At the DFT (r2SCAN) level, Cl replacing Ni at the coincident-site interface formed by Si-terminated NiSi2(111) and Si-terminated 3C-SiC(111) (one solute atom per 1.13 nm², matched at 9:13 surface cells, rotated by 13.9°, SiC strained by 2.9% and 2.9%) (remark: not checked against measurements; an idealized interface, with no sites tried inside the SiC; the conductor would break within itself first; includes a transfer of charge that parted faces wouldn't have) shows a surface segregation energy from a substitutional site in bulk NiSi2 to the SiC fracture surface (negative if favorable) of -6.66 eV.